DFT results

When LaPt₃Si₂ (C2/m, no. 12) is calculated with DFT (r2SCAN), the elastic stiffness constant C44 is 41.0 GPa, the elastic stiffness constant C55 is 78.9 GPa, the elastic stiffness constant C66 is 61.4 GPa, the elastic stiffness constant C15 is -20.1 GPa, the elastic stiffness constant C25 is 1.0 GPa and the elastic stiffness constant C35 is -1.2 GPa.